Calculated properties

r2SCAN + spin-orbit coupling run on orthorhombic PdSe₂, electron carriers (remark: The undoped crystal's own electrons and holes change the coefficient by 10 μV/K or more up to 10²⁰ per cm³ at 300 K, up to 10²⁰ at 600 K and up to 10²⁰ at 900 K, and the second set's often at heavier doping and lower temperature too. Those values hang on the overlap, and on giving electrons and holes the same relaxation time. r2SCAN can close a real gap. HSE06 gives these bands a gap of 0.57 eV) finished: maximum PF/τ at 300 K with a Seebeck coefficient of at least 100 μV/K in magnitude = 9.2 ×10¹⁰ W/(m K² s), maximum PF/τ at 600 K with a Seebeck coefficient of at least 100 μV/K in magnitude = 24 ×10¹⁰ W/(m K² s)
r2SCAN run on SrGa2Si2O8 (P21/c), at 600 K finished: median mean free path of heat-carrying phonons = 17 nm, median v_g of heat-carrying phonons = 2.7 km s⁻¹, median τ_ph (heat carriers) = 5.9 ps
HSE06 + spin-orbit coupling run on Cu₃KTe₂ (C2/m), electron carriers finished: maximum PF/τ at 300 K with a Seebeck coefficient of at least 100 μV/K in magnitude = 11 ×10¹⁰ W/(m K² s)
r2SCAN run on AsBiO₄ (I4₁/a), T/K = 300 finished: phonon frequency at 50% of cumulative κ_lat (grain size 100 nm) = 89 cm⁻¹, phonon frequency at 90% of cumulative κ_lat (grain size 100 nm) = 374 cm⁻¹
r2SCAN run on O₆WY₂ (P2/c), T/K = 600 finished: lattice contribution to the thermal conductivity = 2.7 W/m-K, lattice thermal conductivity κ_pure of isotopically pure material = 2.7 W/m-K, phonon thermal conductivity for a grain size of 100 nm = 2.2 W/m-K, lattice thermal diffusivity = 0.87 mm²/s, isochoric heat capacity Cv = 3.08 MJ/(m³ K), heat-capacity-weighted anharmonic phonon linewidth as a percentage of frequency = 4.2
r2SCAN+U run on CrO₈Sr₄Ta (Cmmm) finished: rms displacement of Sr along the a axis at 298 K = 0.087 angstrom, rms displacement of Sr along the b axis at 298 K = 0.067 angstrom, u_rms of Sr along c at 298 K = 0.087 angstrom, rms displacement of Cr along the a axis at 298 K = 0.051 angstrom, rms displacement of Cr along the b axis at 298 K = 0.063 angstrom, u_rms of Cr along c at 298 K = 0.051 angstrom
HSE06 + spin-orbit coupling run on BaS₂Te (Imm2), hole-type charge carriers finished: Seebeck coefficient S at T = 300 K and doping concentration 1e+18 cm⁻³ = 443 μV K⁻¹, Seebeck coefficient S at T = 300 K and doping concentration 1e+19 cm⁻³ = 250 μV K⁻¹, Seebeck coefficient S at T = 300 K and doping concentration 1e+20 cm⁻³ = 95 μV K⁻¹, Seebeck coefficient S at T = 300 K and doping concentration 1e+21 cm⁻³ = 33 μV K⁻¹
r2SCAN run on cubic Laves phase Cr₂Ta, T/K = 600 finished: median mean free path of heat-carrying phonons = 58 nm, median v_g of heat-carrying phonons = 2.6 km s⁻¹, median τ_ph (heat carriers) = 20 ps